Calculated properties

Mo-Cu-Al compound Mo₃CuAl₂ (P2/m, #10) by HSE (remark: doubtful: it includes the strain energy of another functional's geometry) => formation enthalpy 0.01 eV atom⁻¹
Cd5 S2 Se2 Te2 Zn1 (Cm, #8) by GGA-PBEsol => formation enthalpy -0.51 eV atom⁻¹